DFT results

* RaCrS2 [P4/nmm], no spin: SCAN (remark: doubtful: it includes the strain energy of another functional's geometry) energy referenced to the state obtained from a ferromagnetic (FM) initial guess 2303 meV per Cr atom
* CrIBr2 [C2], no spin: optB88-vdW+U (remark: doubtful: it includes the strain energy of another functional's geometry) energy referenced to the state obtained from a ferromagnetic (FM) initial guess 3296 meV per Cr atom
* Hf3Cr2In3 [Immm], spins alternating (001) planes: HSE06 (remark: doubtful: it includes the strain energy of another functional's geometry) energy referenced to the state obtained from a ferromagnetic (FM) initial guess 70.07 meV per Cr atom
* CrZr2NbN4 [No. 119], antiferromagnetic order between adjacent (101) planes: OFR2 (remark: doubtful: it includes the strain energy of another functional's geometry) energy referenced to the state obtained from a ferromagnetic (FM) initial guess 64.01 meV per Cr atom
* CrCdO6I [P-31c], no spin: PBEsol energy referenced to the state obtained from a ferromagnetic (FM) initial guess 318.2 meV per Cr atom
* HfCrNb2C4 [No. 12], antiferromagnetic order between adjacent (110) planes: MS-PBEl (remark: doubtful: it includes the strain energy of another functional's geometry) energy referenced to the state obtained from a ferromagnetic (FM) initial guess 65.16 meV per Cr atom
* CrPt6Au [No. 123], antiferromagnetic order between adjacent (001) planes: r2SCAN (remark: doubtful) energy referenced to the state obtained from a ferromagnetic (FM) initial guess -68.35 meV per Cr atom
* Cr2Pd3Pt5 [No. 6], antiferromagnetic order between adjacent (001) planes: vdW-DF2 (remark: doubtful: it includes the strain energy of another functional's geometry) energy referenced to the state obtained from a ferromagnetic (FM) initial guess -99.09 meV per Cr atom
* CsK2Cr3Te6 [No. 12], NSP calculation: LDA+U (remark: doubtful: it includes the strain energy of another functional's geometry) energy referenced to the state obtained from a ferromagnetic (FM) initial guess 2307 meV per Cr atom
* Cs2CrClBr5 [I4mm], spins alternating (001) planes: AM05 (remark: doubtful: it includes the strain energy of another functional's geometry) energy referenced to the state obtained from a ferromagnetic (FM) initial guess 13.12 meV per Cr atom
* CrPd4Au3 [No. 139], antiferromagnetic order between adjacent (001) planes: r2SCAN (remark: doubtful: it includes the strain energy of another functional's geometry) energy referenced to the state obtained from a ferromagnetic (FM) initial guess 54.66 meV per Cr atom
* Cr2ZrS4 [No. 12], antiferromagnetic order between adjacent (010) planes: vdW-DF2 (remark: doubtful: it includes the strain energy of another functional's geometry) energy referenced to the state obtained from a ferromagnetic (FM) initial guess 24.93 meV per Cr atom